DFT results

Q: What does GGA-PBEsol give for orthorhombic MgCuAl [Imma] (pressurized to 5 GPa)?
A: The density of states within about 0.2 eV of the Fermi level is 0.222 states/eV per atom.

Q: What does WC give for cubic Cs2LiAlCl6 [Fm-3m] (pressurized to 1 GPa)?
A: The volume is 24.0 Å³/atom.

Task: estimate the HSE result for rhombohedral ordered Mg0.2Cd0.8Te [R3m] (+1.5% axial strain in the [1-100] direction).
Answer: lattice constant a 4.674 Å, lattice constant c 56.42 Å, density 5.245 g/cm³, mean distance to the nearest neighbour 2.831 Å, shortest distance from Te to its first shell of neighbours 2.801 Å and longest distance from Te to its first shell of neighbours 2.851 Å

Q: What does rigid-ion Morse (force field) give for tetragonal ordered Mg0.25Zn0.75O [I-42m]?
A: The volume is 11.8 Å³/atom.

Task: estimate the LDA result for tetragonal CuAg2SnTe4 [I-42m] (remark: doubtful: it includes the strain energy of another functional's geometry).
Answer: energy of formation -0.03 eV/atom

Q: What does GGA-PBEsol give for orthorhombic ordered Hf0.5Ti0.5Nb4 [Cmmm]?
A: The density of states within about 0.2 eV of the Fermi level is 1.537 states/eV per atom.

Task: estimate the r²SCAN result for SnC [P3m1].
Answer: lowest optical phonon at the zone centre (negative if imaginary) 37.81 cm⁻¹

Task: estimate the HSE06+BSE result for tetragonal perovskite strontium hafnium oxide (under biaxial strain of +3% in the (001) plane, other dimensions fixed).
Answer: binding energy of the lowest direct exciton 0.547 eV and refractive index at 589 nm with excitons 2.128

Q: What does LDA give for rhombohedral BaHfAs2 [R-3m]?
A: The volume is 25.0 Å³/atom.

Task: estimate the LDA result for rock-salt titanium(IV) carbide (uniaxially strained by +1.5% along [110], zero transverse strain).
Answer: density of states within about 0.2 eV of the Fermi level 0.150 states/eV per atom, mean Fermi velocity 5.463 10⁵ m/s, energy relative to the unstrained cell 3.513 meV/atom and uniaxial stress, positive in tension 7.686 GPa

Q: What does GGA-PBEsol give for tetragonal ordered Co2NiAl2.5In0.5 [I4/mmm]?
A: The bulk modulus is 178 GPa.

Q: What does r²SCAN give for CdZr3N4 [I4/mmm]?
A: The density is 7.422 g/cm³, the mean distance to the nearest neighbour is 2.283 Å, the lattice constant a is 4.595 Å, the lattice constant c is 9.371 Å and the mean distance from the Cd site to its 6 nearest neighbours is 2.341 Å.